Compound	Space group	Case	Theory	Remark	Result
single Ag atom adsorbed on clean GaAs(110)	-	-	rev-vdW-DF2	the same calculation in r2SCAN+rVV10 missed its lab check on barriers	ΔE_hop, easy direction 0.159 eV; hopping diffusion barrier along the second easiest direction 0.781 eV
monoclinic hafnia	P21/c	hydrogen at an interstitial site complexed with a calcium-for-hafnium substitution, spin-polarized, total moment 0 μB at charge state +1 and 1 μB at charge state 0, not the lowest-energy structure but a metastable one at charge state 0	DD-r2SCAN	one charge is never the lowest (negative U); the host also self-traps holes; such values missed their lab check	E_opt (vertical), hole photoionization to the valence band from charge +1 5.97 eV